DFT results

At the r²SCAN level, a Ga dangling bond with two As and one O back-bond near the Al2O3/cation-terminated In0.5Ga0.5As(001) interface (0.5 Å into the In0.5Ga0.5As from interface 2, the lower cation-terminated (001) face of In0.5Ga0.5As against Al2O3, total charge +1, reaction: Ga-H → bare Ga + H in a nearby bond) (remark: one path at one site in one model; the bonds that change differ from those named; the products have a lower arrangement; not checked against measurements) shows an energy of the final state relative to the neutral passivated site alone and a hole at the valence edge of In0.5Ga0.5As of 1.04 eV.